Compound, Space group, Case, Method, Remark, Relative volume variation [%]
Ga5Al3TeSe7, P3m1, at a pressure of 1.5 GPa, HSE06+D3, -, -5.867
In7Te10, R32, at 6 GPa, r2SCAN, -, -17.50
C22H4F8O2, P-1, at a pressure of 2 GPa, r2SCAN+D3(BJ), doubtful: two programs disagree under rVV10, -9.048
Sr2Zn4Ga3Sn, P-4m2, at a pressure of 6 GPa, r2SCAN, -, -8.575
mitrofanovite Pt3Te4, -, at a pressure of 2 GPa, r2SCAN, -, -3.897
ordered AlAs0.375Sb0.625, R3m, at a pressure of 8 GPa, HSE06, -, -9.866
NbMo7, P4/mmm, at a pressure of 5 GPa, r2SCAN, -, -1.830
CaNiO2, P4/mmm, at 12 GPa, r2SCAN, -, -7.530